Computed values

| Compound | Symmetry | System | Method | Remark | max. atomic spin moment m<sub>s</sub> [μ_B] |
|---|---|---|---|---|---|
| rhombohedral La<sub>2</sub>GeI<sub>2</sub> | #166 | arsenic substituting for germanium, 1 in every 7 substituted | DD-RSH-CAM | - | 0.049 |
| tetragonal Rb<sub>4</sub>IrO<sub>4</sub>(100) surface | #87 | 16.3-Å-thick slab | HISS | not the ground state | 1.538 |
| Fe7Co2 | P-3m1 | (10-10) surface, 6.9 Å film | DFT-PBEsol | - | 2.815 |
| MnHfF6 | R-3 | - | DFT-HSE06 | doubtful | 4.492 |
| tetragonal V<sub>4</sub>MnIr<sub>5</sub> | #123 | - | DFT-r2SCAN | doubtful | 3.566 |
| zircon-type thulium orthovanadate(110) surface | - | 5.0-Å-thick slab | DFT-PBEsol | - | 1.798 |
| SrMgZn | - | film with its surfaces parallel to the (001) planes, thickness ≈ 8 Å, indices referred to the ordered cell, Eu substituted for the outermost Sr | DFT-PBEsol | - | 6.928 |
| monoclinic gadolinium disilicate(010) surface | #14 | 5.5-Å-thick slab | DFT-r2SCAN | - | 6.894 |